hafnon (hafnium(IV) silicate), complex formed by N at the O position and F at the O position, charge +1, spin 1/2, about Cs symmetry, nucleus: O with 1 Si at 1.62 Å and 2 Hf at 2.12 to 2.27 Å, 2.85 Å from the atom with the most spin, mean of 2 alike; r2SCAN on HSE06 geometries; ¹⁷O quadrupolar coupling constant C_Q -2.66 MHz; net unpaired spin inside the atomic Voronoi polyhedron 0.014 electrons